Computed values

According to PBE0-D3(BJ)//ωB97X-D3(BJ), dissociative electron attachment to gas-phase SiF2(OH) producing SiF2⁻ and OH (remark: not checked against measurements) has a thermodynamic threshold energy at 0 K of 3.00 eV.
At the B2GP-PLYP-D3(BJ)//ωB97X-D3(BJ) level, the gas-phase dissociative electron attachment e⁻ + InMe2(NH2) → InMe2 + NH2⁻ (remark: not checked against measurements) shows a thermodynamic threshold energy at 0 K of 2.60 eV.
According to r2SCAN-D4//ωB97X-D3(BJ), the gas-phase dissociative electron attachment e⁻ + Te(SiMe3)F → TeF⁻ + SiMe3 (remark: not checked against measurements) has a thermodynamic threshold energy at 0 K of 0.65 eV.
According to PBE0-D3(BJ)//ωB97X-D3(BJ), the gas-phase dissociative electron attachment e⁻ + SnMe(NMe2) → Sn(NMe2)⁻ + CH3 (remark: not checked against measurements) has a thermodynamic threshold energy at 0 K of 1.68 eV.
At the r2SCAN-D4//ωB97X-D3(BJ) level, dissociative electron ionisation of an isolated In(SH)2 molecule into In(SH)⁺, neutral SH and 2 outgoing electrons (remark: not checked against measurements) shows a thermodynamic threshold energy at 0 K of 10.00 eV.
At the PBE0-D3(BJ)//ωB97X-D3(BJ) level, the gas-phase dissociative ionization e⁻ + Ge(OMe)4 → Ge(OMe)3 + OCH3⁺ (rearranged) + 2 e⁻ (remark: not checked against measurements) shows a thermodynamic threshold energy at 0 K of 10.98 eV.
According to ωB97M-V//ωB97X-D3(BJ), the gas-phase ion-pair formation e⁻ + SnF4 → SnF3⁺ + F⁻ + e⁻ (remark: not checked against measurements) has a thermodynamic threshold energy at 0 K of 11.32 eV.
At the PBE0-D3(BJ)//ωB97X-D3(BJ) level, the TaCl3 + O⁻ channel of DEA to gaseous TaOCl3 (remark: not checked against measurements; a ground state's spin is unsure) shows a thermodynamic threshold energy at 0 K of 6.63 eV.
At the B2GP-PLYP-D3(BJ)//ωB97X-D3(BJ) level, the gas-phase dissociative ionization e⁻ + CoCl2(OH) → CoCl2 + OH⁺ + 2 e⁻ (remark: not checked against measurements) shows a thermodynamic threshold energy at 0 K of 14.68 eV.
At the B2GP-PLYP-D3(BJ)//ωB97X-D3(BJ) level, H atom elimination from Ga(O)H upon gas-phase electron capture to leave the GaO⁻ anion (remark: not checked against measurements) shows a thermodynamic threshold energy at 0 K of 0.42 eV.
At the ωB97M-V//ωB97X-D3(BJ) level, F⁺ fragment ion production via e⁻ + RuOF → RuO + F⁺ + 2e⁻ in the gas phase (remark: not checked against measurements; a ground state's spin is unsure) shows a thermodynamic threshold energy at 0 K of 22.23 eV.
According to B2GP-PLYP-D3(BJ)//ωB97X-D3(BJ), Cl atom elimination from GeClBr3 upon gas-phase electron capture to leave the GeBr3⁻ anion (remark: not checked against measurements) has a thermodynamic threshold energy at 0 K of -0.17 eV.